Within DFT (PBEsol), ZnHfMg [P4/nmm] is found to have a formation energy of -0.10 eV/atom.

Ga₃In₅As₈ [Pmm2] was studied in DFT (r2SCAN), where its formation energy equals -0.40 eV/atom.